| compound | case | functional | remark | result |
|---|---|---|---|---|
| NEt3 adsorbed on amorphous SiO2 with 4.1 F per nm² | coverage 0.69 per nm², intact | rev-vdW-DF2//r2SCAN+rVV10 | not checked against measurements; one small patch, and a learned potential made the glass; the surface is metastable, as it has a lower form | E_ads (negative for stable adsorption) -0.52 eV |
| amorphous Si₂N₂O surface (NH₂: 1.7 nm⁻², OH: 3.4 nm⁻², NH: 3.4 nm⁻²) with adsorbed BCl₃ | associative (non-dissociative) adsorption at 0.85 nm⁻² | ωB97M-V//r2SCAN+rVV10 | not checked against measurements; one small patch, and a learned potential made the glass; the surface is metastable, as it has a lower form; a bond of the surface opens | E_ads (negative for stable adsorption) -1.50 eV |
| MoO2Cl adsorbed on Mo/N-terminated β-Mo2N(001) | - | optB88-vdW//rev-vdW-DF2 | the same calculation in rev-vdW-DF2 missed its lab check | adsorption energy (negative values indicate binding) -5.41 eV; formation energy w.r.t. Mo(s) + HCl(g) + H₂O(g) + H₂(g) -3.95 eV |
| CH3NH2 adsorbed on Co(0001) | - | r2SCAN+rVV10//rev-vdW-DF2 | the same calculation in rev-vdW-DF2 missed its lab check | adsorption energy (negative values indicate binding) -1.17 eV; energy of formation from CH₄(g), NH₃(g) and H₂(g) -0.02 eV |